Relaxed structures from a DFT study of Pt(MeCp)Me3 adsorbed on a free monolayer of MoS2, with one top S in 16 missing

They can include metastable forms and reference structures, such as a clean host or a free molecule. Learned potentials proposed many of the starting structures, and made any amorphous part.

A slab (C9H16Mo16PtS31), relaxed in r2SCAN+rVV10 with the first atom held:
73
Lattice="12.6927 0 0 -6.3464 10.9922 0 0 0 24" pbc="T T F"
S 1.587 0.916 5.052
S -3.194 9.196 5.043
S 6.329 9.173 5.002
S 4.748 0.935 5.103
S 7.913 0.932 5.108
S 11.073 0.912 5.057
S -0.015 3.676 5.082
S 3.167 3.673 5.099
S 6.329 3.674 5.108
S 9.493 3.671 5.096
S -1.601 6.425 5.078
S 1.573 6.426 5.085
S 4.765 6.42 5.059
S 7.891 6.419 5.052
S -0.012 9.184 5.093
S 3.165 9.195 5.059
Mo -0.017 1.814 6.61
Mo 3.152 1.833 6.65
Mo -1.607 4.591 6.637
Mo 1.575 4.59 6.641
Mo 7.91 4.604 6.649
Mo -0.017 7.348 6.639
Mo -3.217 7.357 6.601
Mo 3.184 7.357 6.615
Mo 6.331 7.397 6.571
Mo -4.82 10.062 6.564
Mo -1.613 10.091 6.641
Mo 4.793 10.061 6.573
Mo 6.33 1.846 6.666
Mo 9.509 1.835 6.651
Mo 4.751 4.604 6.653
Mo 1.584 10.09 6.65
S -3.271 9.169 8.148
S 1.523 0.852 8.163
S 4.732 0.919 8.213
S 7.927 0.923 8.215
S 11.138 0.857 8.168
S -0.017 3.654 8.178
S 3.153 3.678 8.205
S 6.332 3.69 8.216
S 9.507 3.682 8.203
S -1.628 6.44 8.175
S 1.588 6.437 8.18
S 4.785 6.504 8.169
S 7.88 6.507 8.164
S -0.019 9.171 8.202
S 3.244 9.17 8.17
H 6.513 9.37 9.955
C 6.792 9.468 11.011
H 2.627 0.465 11.099
C -4.425 9.337 11.164
C -3.481 10.407 11.175
H 8.566 7.127 11.275
C -3.697 8.117 11.27
C -2.3 8.434 11.32
C -2.168 9.84 11.265
H -1.241 10.393 11.296
H -1.491 7.724 11.401
H 6.439 10.441 11.355
H 6.261 8.692 11.565
Pt -3.314 9.318 13.237
H -5.565 10.402 13.985
H 3.492 0.66 14.342
H -3.066 6.931 14.265
H 7.091 8.647 14.315
H -1.359 10.678 14.321
C -5 9.556 14.384
C -2.432 10.662 14.521
C -2.741 7.909 14.622
H -1.654 7.921 14.718
H -4.764 9.748 15.429
H -3.187 8.1 15.597
H -2.592 10.388 15.563

A slab (C9H16Mo16PtS31), relaxed in r2SCAN+rVV10 with the first atom held:
73
Lattice="12.6927 0 0 -6.3464 10.9922 0 0 0 24" pbc="T T F"
S 1.587 0.916 5.052
S 6.33 9.178 5.006
S 4.748 0.936 5.098
S 7.915 0.937 5.098
S 11.075 0.916 5.053
S -0.016 3.681 5.077
S 3.166 3.679 5.088
S 6.332 3.679 5.098
S 9.496 3.678 5.09
S -1.606 6.433 5.08
S 1.572 6.433 5.077
S 4.769 6.429 5.052
S 7.893 6.428 5.054
S -3.199 9.2 5.054
S -0.018 9.189 5.089
S 3.166 9.201 5.051
Mo -0.015 1.821 6.608
Mo 3.154 1.842 6.641
Mo 9.51 1.84 6.644
Mo -1.607 4.596 6.635
Mo 1.576 4.597 6.633
Mo 4.751 4.609 6.64
Mo 7.911 4.608 6.643
Mo -3.217 7.363 6.611
Mo -0.016 7.353 6.635
Mo 3.184 7.363 6.607
Mo 6.33 7.402 6.575
Mo -4.824 10.068 6.572
Mo -1.615 10.096 6.644
Mo 1.582 10.096 6.641
Mo 4.791 10.067 6.573
Mo 6.331 1.85 6.657
S 1.529 0.868 8.159
S 4.734 0.929 8.207
S 7.928 0.928 8.207
S 11.137 0.864 8.164
S -0.015 3.661 8.174
S 3.156 3.686 8.196
S 6.33 3.693 8.204
S 9.507 3.685 8.198
S -1.622 6.442 8.176
S 1.591 6.442 8.174
S 4.781 6.505 8.161
S 7.878 6.503 8.165
S -3.275 9.178 8.165
S -0.016 9.176 8.197
S 3.238 9.176 8.16
H 6.15 5.448 10.572
H -5.624 10.649 10.691
C 6.562 9.713 10.871
H 4.418 10.306 10.92
H -4.444 8.233 11.014
C 5.165 9.53 10.987
C 7.189 8.434 11.05
C 4.913 8.145 11.244
C 6.171 7.466 11.271
H 3.944 7.681 11.359
C 6.376 6.007 11.486
H 7.409 5.79 11.759
H 5.723 5.624 12.272
Pt 6.112 9.016 13.046
H 1.359 0.025 13.603
H 3.758 9.65 13.985
H 11.186 0.074 14.079
H -4.221 9.486 14.102
C -5.15 10.058 14.098
H 7.041 6.931 14.31
C 4.76 9.991 14.251
H 5.294 7.099 14.634
C 6.243 7.633 14.56
H -5.462 10.239 15.125
H 4.939 9.784 15.305
H 6.466 8.095 15.521
